r2SCAN with a full core hole gives an O atom (neighbours Zn at 1.98 Å (which has 4 O), In at 2.08 Å (5 O), In at 2.13 Å (4 O), Ga at 2.32 Å (4 O); 2.23 Å from the defect) at an O vacancy (charge 0; the missing O was bonded to 1 In, 2 Ga and 1 Zn; nearest metals Ga at 1.5 Å, Ga at 1.7 Å, Zn at 2.2 Å, In at 2.4 Å and Ga at 3.5 Å) in InGaZnO4 in the amorphous state (convolved with a 1 eV broadening function, energies calibrated on the observed peak of ZnO) (remark: not checked against measurements; a learned potential made the glass) an O K-edge XAS peak cross-section (1st of 3 peaks) of 1.12 Mb, an O K-edge XAS peak cross-section (peak 2 of 3) of 0.72 Mb and an O K-edge XAS peak height (absolute cross section, 3rd of 3 peaks) of 0.56 Mb.